Calculated properties

Si incorporated on the As sublattice in Sc3AsS2 [P-3m1, #164] (site fraction 1/4) was studied in DFT-LDA, where its near-Fermi-level density of states (DOS, window half-width ≈ 0.4 eV) equals 0.430 states/eV per atom.